hybrid DFT (HSE06) predicts that a Si dangling bond (backed by three C) near the interface of nitrided SiO2 on the polar faces of 4H-SiC (0.7 Å into the 4H-SiC from interface 1, the Si face, (0001), of 4H-SiC against nitrided SiO2, total charge 0, reaction: Si• + H2O → Si-OH + H) (remark: one path at one site in one model; the bonds that change differ from those named; not checked against measurements) has an initial-state energy relative to the isolated neutral dangling bond and gas-phase H₂O of -0.02 eV, a saddle-point energy relative to the neutral dangling bond and H₂O at infinite separation of 0.97 eV and an energy of the final state with respect to the neutral dangling bond plus free H₂O of 0.14 eV.
RPBE gives a Si dangling bond (backed by two Si and one O) near the interface of SiO2 on Si(001) (model 3) (0.7 Å into the Si from interface 2, total charge 0, reaction: Si• + H2O → Si-OH + H) (remark: one path at one site in one model; the released atom ends up bonded, not free; an end point may not be fully relaxed; not checked against measurements) an initial-state energy relative to the isolated neutral dangling bond and gas-phase H₂O of 1.56 eV and a saddle-point energy relative to the neutral dangling bond and H₂O at infinite separation of 1.60 eV.